Computed values

r²SCAN run on In₂NbO₃ (space group P2) finished: volume = 16.4 Å³/atom
r2SCAN+rVV10 run on Sn₂OS₃ (space group C2/m) finished: volume = 20.2 Å³/atom
HSE run on CmSeI (space group Pmmn) finished: computed least direct gap = 3.08 eV
r²SCAN run on MgNb₂N₄ (space group Cm) finished: volume = 12.4 Å³/atom
r²SCAN run on Mn₄Cu₂AlGe (space group I4mm), (001) face finished: surface energy = 1.36 J/m2
r²SCAN run on Mn₂NiSb (space group Pmn2₁) finished: bulk modulus = 70 GPa
r2SCAN+U run on CoTeO4 (space group P21/c) finished: magnetic moment = 0.00 μB/atom
r²SCAN run on SrCuS2O6 (space group P-1) finished: volume = 13.5 Å³/atom